Calculations on a random substitutional alloy of GdVxCr1−xO3 (x = 0.5) in Pnma with r2SCAN+U yield a mixing energy of 2.6 meV/atom, an interaction parameter of 0.052 eV per shared site, a net spin moment of 0.90 μB/atom, a density of 7.50 g/cm³ and a volume above Vegard's law of 0.0 %.
With r2SCAN with HSE06 band edges, we obtain for a Bi-on-Al antisite defect in rhombohedral AlBiO3 (remark: further charges may be stable) a zero phonon line (hole capture at charge 0) of 2.32 eV, a relaxation energy (hole capture at charge 0) of 0.76 eV, a mean phonon energy (hole capture at charge 0) of 63 meV, a lower bound on the Huang Rhys factor (hole capture at charge 0) of 12.1, a classical barrier to nonradiative capture (hole capture at charge 0) of 0.79 eV and an emission peak if radiative (hole capture at charge 0) of 1.55 eV.